{"compound": "L21 ScPd2Al", "method": "r2SCAN meta-GGA", "room-temperature resistivity [uOhm cm]": 20}
{"compound": "PbSiO4", "space_group": "I-4", "system": "(100) surface", "method": "r2SCAN meta-GGA", "IP [eV]": 8.2}
{"compound": "BaHo2NiO5", "space_group": "Immm", "method": "r2SCAN+U", "bulk modulus B [GPa]": 150}
{"compound": "LaNiAg", "space_group": "Cmcm", "method": "GGA-PBEsol", "shear modulus of elasticity [GPa]": 26, "E-modulus [GPa]": 71}
{"compound": "ScFeAl", "space_group": "Cmcm", "method": "r2SCAN meta-GGA", "cell volume per atom [Å^3/atom]": 16}
{"compound": "LuMoO4", "space_group": "P-1", "method": "r2SCAN meta-GGA", "optical permittivity ε_opt": 5.56}
{"compound": "RhAsS", "space_group": "P213", "method": "AMSET (on r2SCAN's bands)", "electron mobility (μe) in the PD [cm2/V·s]": 54.2, "μh (photodiode) [cm2/V·s]": 385.5}
{"compound": "ordered Hf0.25Zr0.75N", "space_group": "R-3m", "method": "r2SCAN meta-GGA", "minimum over directions of the r2SCAN phonon-limited resistivity ρ at 300 K [uOhm cm]": 16.34, "resistivity ratio of the least conductive to the most conductive direction at the r2SCAN level": 1.14, "electrical resistivity due to phonon scattering at 77 K, calculated with Ziman's formula and the r2SCAN functional [uOhm cm]": 1.81, "phonon-limited (1/ρ)(dρ/dT) at T = 300 K from r2SCAN [% per K]": 0.417, "r2SCAN Drude scattering time τ at 300 K [fs]": 4.4, "r2SCAN plasma frequency [eV]": 8.06}
{"compound": "Y4Zn3Al", "space_group": "Pmmm", "method": "r2SCAN meta-GGA", "bulk modulus B [GPa]": 66}
{"compound": "Nd3NSe3", "space_group": "Pnma", "method": "r2SCAN+rVV10", "formation enthalpy [eV atom⁻¹]": -2.1}
{"compound": "Ac3SnSe2", "space_group": "P-3m1", "method": "r2SCAN+rVV10", "photon-energy span of the hyperbolic band [eV]": 0.00, "chroma": 1, "CIELAB lightness": 60, "colour coordinate a*": 0.00, "CIELAB yellow-blue coordinate b*": 1, "minimum plasma energy over polarizations [eV]": 2.54}
{"compound": "ScCo2Si2", "space_group": "I4/mmm", "method": "r2SCAN meta-GGA", "calculated band gap Eg [eV]": 0.0}
{"compound": "(112)-oriented Mo5Ge3 surface", "space_group": "I4/mcm", "method": "GGA-PBEsol", "surface energy γ [J m-2]": 2.0}
{"compound": "YZr2N3", "space_group": "P-3m1", "system": "spin-orbit: if heavy", "method": "r2SCAN meta-GGA", "ωln [meV]": 32.2, "clean-limit London penetration depth (r2SCAN, with any spin-orbit correction) [nm]": 41, "ξ_clean (r²SCAN, incl. spin-orbit coupling correction, if any) [nm]": 113, "r2SCAN Fermi-surface spread of the superconducting gap Δk, including any spin-orbit correction [%]": 46, "λ × mean-squared phonon energy from r2SCAN (SOC correction included, if any) [meV²]": 1007}
{"compound": "manganese(II) bromide", "space_group": "P-3m1", "method": "r2SCAN+U+rVV10", "maximum magnetic moment on an individual atom [Bohr magnetons]": 4.57, "magnetic polarization J [T]": 0.00, "ferromagnetic stabilization energy relative to the lowest competing magnetic order [meV per magnetic atom]": -1, "observed": "ordered moment 5 μB (trigonal, for Mn, 1.35 K)"}
{"compound": "(001)-oriented Ti2Ag5 surface", "space_group": "I4/mmm", "method": "r2SCAN meta-GGA", "surface energy γ [J m-2]": 1.0}
{"compound": "K2Ga3", "space_group": "I4/mmm", "method": "r2SCAN+rVV10 with the gap of HSE06, with independent particles", "largest principal refractive index in the long-wavelength limit": 3.99, "WDD single-effective-oscillator energy Eo [eV]": 2.3}
{"compound": "AgInSeS", "space_group": "I2_12_12_1", "method": "HSE06 hybrid DFT", "cell volume per atom [Å^3/atom]": 26}
{"compound": "(001)-oriented Cd3AsCl3 surface", "space_group": "Pnma", "method": "r2SCAN+rVV10", "remark": "perhaps lowered by a distortion", "surface energy γ [J m-2]": 0.5}
{"compound": "(110)-oriented Ba2TiOF6 surface", "space_group": "Cc", "method": "r2SCAN+U+rVV10", "surface energy γ [J m-2]": 0.7}
{"compound": "ordered K0.75Li0.25Au2", "space_group": "R3m", "method": "r2SCAN meta-GGA", "calculated band gap Eg [eV]": 0.0}
{"compound": "NbPd7", "space_group": "I4/mmm", "method": "r2SCAN meta-GGA", "formation enthalpy [eV atom⁻¹]": -0.3}
{"compound": "Ag5Cr2F12", "space_group": "P-1", "method": "r2SCAN meta-GGA", "calculated band gap Eg [eV]": 0.0}
{"compound": "neodymium oxide", "space_group": "P-3m1", "method": "HSE06 hybrid DFT", "remark": "4f levels left out", "calculated band gap Eg [eV]": 5.3, "observed": "band gap 4.7 eV"}